Computed values

[r2SCAN+rVV10] amorphous HfO2 film surface with an areal OH density of 6.7/nm², reaction Hf(NMe2)4 → HfC8H24N4(H)* (in which the surface's O-H bond parts, with what it took from the surface in brackets; Hf(NMe2)4 = tetrakis(dimethylamido)hafnium) at a full inhibitor layer of 1-hexyne (bound by BuCCH + OH* → C6H9* + H2O; 5.0 per nm²), 1.19 nm² cell (remark: an unconfirmed saddle; one patch of a glass that a learned potential made; the inhibitors move aside, over an unknown barrier): Bader charge of the reacting O atom at the transition state = -1.33 e, Bader charge of the reacting H atom at the transition state = 0.56 e, Bader charge of the reacting N atom at the transition state = -1.20 e